{"compound": "an O vacancy with added 2 H near the interface of orthorhombic Hf0.5Zr0.5O2(100) on amorphous SiO2", "system": "3.0 Å into the orthorhombic Hf0.5Zr0.5O2 from interface 1", "method": "DFT (r2SCAN)", "remark": "one site in one model; the passivant doesn't stay bonded at the defect; a nearby site is lower; a lower state of another sort isn't counted; its depth differs with its charge; the same calculation in HSE06 missed its lab check", "position of the +4/+2 level above the valence-band top of orthorhombic Hf0.5Zr0.5O2 [eV]": 2.02}
{"compound": "H interstitial defect in the vicinity of the orthorhombic Hf0.5Zr0.5O2(100)/a-Al2O3 interface", "system": "6.4 Å into the orthorhombic Hf0.5Zr0.5O2 from interface 1, bonded to 1 O at charge +1, bonded to 1 Hf + 2 Zr at charge -1", "method": "HISS", "remark": "one site in one model; the same calculation in HSE06 missed its lab check", "position of the +1/-1 level above the valence-band top of orthorhombic Hf0.5Zr0.5O2 [eV]": 4.54}